First-principles data

Crystal & Symmetry & Case & Method & Result \\
\hline
rhombohedral lithium tantalate & R3c & interstitial Cl (Cl_i) diffusion, q = +1 & r²SCAN & three-dimensional migration energy 0.92 eV \\
zinc blende aluminum arsenide & - & interstitial vanadium diffusion, q = 0, unpaired electrons: 5 & RPA+ on r2SCAN's orbitals & three-dimensional diffusion barrier 1.07 eV \\
diamond-cubic silicon & - & interstitial Ni (Ni_i) diffusion, q = 0 & RPA+ on HSE06's orbitals & three-dimensional diffusion barrier 0.09 eV \\
zinc blende gallium phosphide & - & interstitial Pt (Pt_i) diffusion, q = 0 & RPA+ on HSE06's orbitals & three-dimensional diffusion barrier 0.74 eV \\